Computed values

Within DFT-HSE06, tetragonal Ru2Si3 (P-4c2) is found to have a calculated VBM–CBM gap of 0.98 eV. In the lab, it shows a band gap of 0.44 eV (tetragonal, high-temperature phase, above 1200 K, high-temperature resistivity).

monoclinic Ni₂Sn₂Sb (#11) was studied in HSEsol, where its calculated VBM–CBM gap equals 0.00 eV.

Within DFT-HSE06, monoclinic La₃ScN₂O₃ (#8) is found to have a calculated VBM–CBM gap of 2.72 eV.

Within DFT (LDA), the (11-20) surface of BaIrNiCu (R3m) (8.4 Å film) is found to have a calculated VBM–CBM gap of 0.00 eV.

orthorhombic VW₅Mo₆ (001) (#71) (6.6 Å film) was studied in DFT-HSE06, where its calculated VBM–CBM gap equals 0.00 eV.

La4BiP2Te (P2/m) was studied in DFT-r2SCAN, where its calculated VBM–CBM gap equals 0.00 eV.

The (100) surface of Ac4CoCl5 (Immm) (6.0 Å film) was studied in DFT-r2SCAN, where its calculated VBM–CBM gap equals 0.00 eV.

cubic Ba₂LaRuO₆ (#225) was studied in HISS (remark: not the ground state), where its calculated VBM–CBM gap equals 3.23 eV.

Within DFT-HSE06, trigonal Pt₇Ag₂ (0001) (#162) (20.7 Å film) is found to have a calculated VBM–CBM gap of 0.00 eV.

Within sX-LDA, orthorhombic GaAl₂B₂N₅ (#44) is found to have a calculated VBM–CBM gap of 3.71 eV.

The (110) surface of Mn4FeNi5 (C2/m) (7.7 Å film) was studied in HSEsol, where its calculated VBM–CBM gap equals 0.00 eV.

Within DFT-HSE06, GeSnSeTe (Cm) (remark: doubtful: the result may have an error that comes from the set-up or the analysis) is found to have a calculated VBM–CBM gap of 0.38 eV.